Formula, Symmetry, System, Method, Remark, Result
4H-SiC, "P63mc, hexagonal", "substitutional boron on the silicon site adjacent to substitutional chlorine on the carbon site, 4H polytype, charge +2, on the Si site with 4 C at 1.88 to 1.89 Å and the C site with 4 Si at 1.88 to 1.90 Å, atom: Cl with 3 Si at 2.24 to 2.25 Å and 1 B at 2.37 Å, part of the defect", PBEsol ΔSCF on r2SCAN geometries, "such values missed their lab check, which had only other elements", Cl 2p XPS chemical shift vs. Cl on the C site (q = +3) -0.67 eV
monoclinic ZrO2, -, "substitutional chlorine on the oxygen site adjacent to substitutional hafnium on the zirconium site, charge +1, on the O site with 3 Zr at 2.05 to 2.16 Å, atom: Cl with 1 Hf at 2.42 Å, 4 Zr at 2.43 to 3.30 Å and 9 O at 2.65 to 3.07 Å, part of the defect", HSE06 ΔSCF on r2SCAN geometries, "such values missed their lab check, which had only other elements", Cl 2p XPS chemical shift vs. Cl on the O site (q = +1) 0.03 eV
cubic CdTe, -, "substitutional chlorine on the tellurium site adjacent to substitutional phosphorus on the tellurium site, charge 0, atom: Cl with 3 Cd at 2.77 to 2.81 Å, part of the defect", PBEsol ΔSCF on r2SCAN geometries, "such values missed their lab check, which had only other elements", Cl 2p XPS chemical shift vs. Cl on the Te site (q = +1) -0.24 eV
molybdenite (MoS2), "P63/mmc, hexagonal", "substitutional chlorine on the sulfur site adjacent to substitutional nitrogen on the sulfur site, 2H polytype, at the measured lattice, charge 0, atom: Cl with 3 Mo at 2.52 Å, 1 N at 2.75 Å and 6 S at 3.18 to 3.19 Å, part of the defect", PBEsol ΔSCF on r2SCAN geometries, "such values missed their lab check, which had only other elements", Cl 2p XPS chemical shift vs. Cl on the S site (q = +1) -0.91 eV
cuprite (Cu2O), -, "substitutional chlorine on the oxygen site adjacent to substitutional sodium on the copper site, charge +1, atom: Cl with 3 Cu at 2.11 to 2.18 Å and 1 Na at 2.51 Å, part of the defect", HSE06 ΔSCF on r2SCAN geometries, "such values missed their lab check, which had only other elements", Cl 2p XPS chemical shift vs. Cl on the O site (q = +1) -0.76 eV